Calculated properties

amorphous InGaZnO4, In atom (bonded to 5 O; 2.33 Å from the defect) at an O vacancy holding one H (charge +1; as H on metal; the missing O was bonded to 3 In; nearest metals In at 2.0 Å, In at 2.1 Å, In at 2.3 Å, Zn at 3.1 Å and In at 3.1 Å) by LAK on r2SCAN geometries (remark: such values missed their lab check, which had only other elements; a learned potential made the glass) → quadrupole coupling C_Q of ¹¹⁵In 308 MHz
amorphous oxide of In and Ga in the atomic ratio 2:1, In atom (bonded to 6 O at 2.06 to 2.57 Å), pristine, quenched model 1 by DFT (r2SCAN) (remark: such values missed their lab check, which had only other elements; a learned potential made the glass) → quadrupole coupling C_Q of ¹¹⁵In 228 MHz, field-gradient asymmetry η 0.82
amorphous In-Ga-Zn oxide (In:Ga:Zn = 3:1:1), In atom (bonded to 6 O at 2.10 to 2.34 Å), defect-free, quenched sample 3 by DFT (r2SCAN) (remark: such values missed their lab check, which had only other elements; a learned potential made the glass; the sign means little, as η is near 1) → quadrupole coupling C_Q of ¹¹⁵In -148 MHz, field-gradient asymmetry η 0.94
amorphous In2O3, In atom (bonded to 5 O; 2.70 Å from the defect) at an O vacancy holding two H (charge +2; as one H on metal and a hydroxyl; the missing O was bonded to 4 In; nearest metals In at 2.1 Å, In at 2.5 Å, In at 2.8 Å, In at 2.9 Å and In at 3.5 Å) by LAK on r2SCAN geometries (remark: such values missed their lab check, which had only other elements; a learned potential made the glass) → quadrupole coupling C_Q of ¹¹⁵In -234 MHz